DFT results

HSE06 ΔSCF on r²SCAN+rVV10 geometries gives a surface Hf atom (bonded to 6 O, and to N of the adsorbate; 3.2 Å below the adsorbate-free surface's top heavy atom) beside intact adsorbed NMe3 on a-HfO2 with OH coverage of 6.7 nm⁻² (0.84 nm⁻² coverage) (remark: its lab check passed, but had no case like this; one small patch, and a learned potential made the glass; less sure for a transition metal in a compound) a Hf 4f7/2 binding energy shift relative to the substrate peak of 0.27 eV.